Simulation summary

DFT (r2SCAN) run on AuAg [I4_1/amd], initialized in the I41/amd phase finished: C13 = 119.5 GPa, C33 = 149.2 GPa, C44 = 44.69 GPa, ν (Hill average) = 0.395, polycrystalline longitudinal sound velocity = 3.387 km s⁻¹, shear sound speed (polycrystalline) = 1.411 km s⁻¹
DFT-PBEsol run on U2Ni3Al [P6_3/mmc] finished: C13 = 118.5 GPa, C33 = 282.3 GPa, C44 = 56.31 GPa, largest atomic spin magnetic moment = 0.809 μB, ν (Hill average) = 0.336, polycrystalline longitudinal sound velocity = 4.214 km s⁻¹
DFT-PBEsol run on Ba4SbTe2Cl [I4/mmm] finished: C13 = 7.92 GPa, C33 = 60.48 GPa, C44 = 10.41 GPa, ν (Hill average) = 0.256, polycrystalline longitudinal sound velocity = 3.221 km s⁻¹, shear sound speed (polycrystalline) = 1.844 km s⁻¹
DFT-PBEsol run on Ta2FeCu [P4/mmm], fixed Hf2FeCu cell finished: C13 = 129.4 GPa, C33 = 154.1 GPa, C44 = 34.23 GPa, largest atomic spin magnetic moment = 1.294 μB, ν (Hill average) = 0.396, polycrystalline longitudinal sound velocity = 3.787 km s⁻¹